Task: estimate the r2SCAN with HSE06 band edges result for Se on S's site in BiAl2S4 (space group P4/nnc) (in the growth that favours it most) (remark: further charges may be stable).
Answer: formation energy (charge 0, Fermi level at VBM) 0.02 eV

Task: estimate the r2SCAN with HSE06 band edges result for Ti vacancy in SrMg3TiN4 (space group I41/a) (in the growth that favours it most).
Answer: formation energy (charge +4, Fermi level at VBM) 1.40 eV, formation energy (charge +3, Fermi level at VBM) 1.61 eV, formation energy (charge +2, Fermi level at VBM) 2.74 eV, formation energy (charge +1, Fermi level at VBM) 4.41 eV, formation energy (charge -1, Fermi level at VBM) 7.93 eV and formation energy (charge -2, Fermi level at VBM) 9.75 eV

Task: estimate the r2SCAN with HSE06 band edges result for In on Si's site in Ru2Si3 (space group Pbcn) (site 8d at 0.13 0.4 0.4, in the growth that favours it most).
Answer: formation energy (charge 0, Fermi level at VBM) 1.61 eV and formation energy (charge -1, Fermi level at VBM) 1.61 eV

Q: What does r2SCAN with HSE06 band edges give for a vacant Si site (Va$_{Si}$) in Ba$_{2}$AgSi$_{3}$ (space group Fddd) (site 32h at 0.11 0.3 0.88, in the growth that favours it most) (remark: further charges may be stable)?
A: The formation energy (charge +1, Fermi level at VBM) is 1.41 eV and the formation energy (charge 0, Fermi level at VBM) is 1.54 eV.

Q: What does r2SCAN with HSE06 band edges give for interstitial H in Cu2ZnSiSe2S2 (space group C2) (in the growth that favours it most)?
A: The formation energy (charge +1, Fermi level at VBM) is 1.10 eV and the formation energy (charge -1, Fermi level at VBM) is 2.88 eV.

Task: estimate the r2SCAN with HSE06 band edges result for a substitutional Zr impurity at the Y site (Zr$_{Y}$) in tetragonal YOF (space group P4/nmm) (in the growth that favours it most).
Answer: formation energy (charge +1, Fermi level at VBM) -3.67 eV, formation energy (charge 0, Fermi level at VBM) 1.45 eV and formation energy (charge -1, Fermi level at VBM) 7.19 eV

Task: estimate the r2SCAN with HSE06 band edges result for Ga on the Ag site (Ga$_{Ag}$) in AgGaS$_{2}$ (space group Pna2$_{1}$) (in the growth that favours it most) (remark: further charges may be stable).
Answer: formation energy (charge +2, Fermi level at VBM) -1.41 eV, formation energy (charge +1, Fermi level at VBM) 0.06 eV and formation energy (charge 0, Fermi level at VBM) 1.51 eV

Task: estimate the r2SCAN with HSE06 band edges result for a substitutional Li impurity at the Mg site (Li$_{Mg}$) in MgAl$_{2}$O$_{4}$ spinel (space group Fd$\bar{3}$m) (in the growth that favours it most) (remark: further charges may be stable).
Answer: formation energy (charge 0, Fermi level at VBM) 1.69 eV and formation energy (charge -1, Fermi level at VBM) 3.56 eV

Task: estimate the r2SCAN with HSE06 band edges result for Zr on the La site (Zr$_{La}$) in La$_{2}$Zr$_{2}$O$_{7}$ pyrochlore (in the growth that favours it most) (remark: further charges may be stable).
Answer: formation energy (charge +1, Fermi level at VBM) -3.39 eV, formation energy (charge -1, Fermi level at VBM) 5.43 eV, formation energy (charge -2, Fermi level at VBM) 10.27 eV and formation energy (charge -3, Fermi level at VBM) 14.70 eV

Task: estimate the r2SCAN+rVV10 with HSE06 band edges result for Se on S's site in Sb2AsS2 (space group C2/m) (site 4i at 0.2 0 0.74, in the growth that favours it most).
Answer: formation energy (charge 0, Fermi level at VBM) 0.00 eV

Task: estimate the r2SCAN with HSE06 band edges result for a substitutional Al impurity at the Mg site (Al$_{Mg}$) in Mg$_{5}$CdO$_{6}$ (space group C2/m) (site 2a at 0 0 0, in the growth that favours it most).
Answer: formation energy (charge +1, Fermi level at VBM) -1.88 eV and formation energy (charge 0, Fermi level at VBM) 2.65 eV

Task: estimate the r2SCAN+rVV10 with HSE06 band edges result for a substitutional Cr impurity at the Mo site (Cr$_{Mo}$) in bulk Janus 3R-MoSeS (in the growth that favours it most).
Answer: formation energy (charge 0, Fermi level at VBM) 0.93 eV, formation energy (charge -1, Fermi level at VBM) 1.72 eV and formation energy (charge -2, Fermi level at VBM) 3.01 eV